Si–Si bond scission by OH⁻ in water for the silicon model cluster SiH(SiH3)2–SiH3, 2 further explicit waters, etchant at 1 mol/L, associative path by r²SCAN-D4/SMD//B3LYP-D4 (remark: this method missed its lab check; the change with temperature is unreliable) => common logarithm of the transition-state theory (TST) rate per bond per second in 1 molar etchant at 80 °C 4.0
combined attack of H3PO4 and H3O⁺ on a Si(CH3)(OH)2-NHSiH3 cluster representing SiCN with Si–N bond rupture in aqueous medium, 3 further explicit waters, etchant at 1 mol/L, its parts already together, associative path by r²SCAN-D4/SMD//B3LYP-D4 (remark: this method missed its lab check; the change with temperature is unreliable; ωB97M-V's Si-N barriers are far below those from measured etch rates) => log10 of the pseudo-first-order Eyring rate constant per bond in s⁻¹ at 80 °C and 1 mol/L preassociated etchant 5.2, log10 of the pseudo-first-order Eyring rate constant per bond in s⁻¹ at 160 °C and 1 mol/L preassociated etchant 4.5
Si-Si bond of SiH-Si at a corner of an H-terminated ten-atom silicon cluster (a (111) surface model), oxidized by H2O2 in the presence of NH3 in water, 3 further explicit waters, etchant at 1 mol/L, its parts already together, multistep oxidation by ωB97M-V/C-PCM//B3LYP-D4 (remark: this method missed its lab check; the change with temperature is unreliable) => log10 of the pseudo-first-order Eyring rate constant per bond in s⁻¹ at 80 °C and 1 mol/L preassociated etchant -0.6
N(CH3)4⁺-assisted Si–Ge cleavage by aqueous OH⁻ in the SiH3-GeH3 model of SiGe, 3 further explicit waters, etchant at 1 mol/L, its parts already together, associative path by r²SCAN-D4/SMD//B3LYP-D4 (remark: this method missed its lab check; the change with temperature is unreliable; ωB97M-V's barriers for Ge and SiGe are far above those from measured etch rates) => log10 of the pseudo-first-order Eyring rate constant per bond in s⁻¹ at 80 °C and 1 mol/L preassociated etchant 4.4